Computed values

Within optB88-vdW//r2SCAN+rVV10, the reaction Ru(EtCp)2 → C14H17Ru* + H* (by C-H scission; Ru(EtCp)2 = bis(ethylcyclopentadienyl)ruthenium) at a full inhibitor layer of methanesulfonic acid (bound by MeSO3H → CH3SO3* + ½ H2; 5.7 per nm²) on bare Ru(0001) (1.57 nm² cell) (remark: not checked against measurements; includes a rearrangement of the surface; the inhibitors move aside, over an unknown barrier) is found to have a reaction energy (from the separated reactants to the adsorbed products) of 0.52 eV. the surface reaction CCHC(C)O* + O* ⟶ CCC(C)O* + OH* on the Mo(110) slab was studied in optB88-vdW//rev-vdW-DF2 (remark: not checked against measurements), where its reaction energy (each species adsorbed separately) equals 1.25 eV.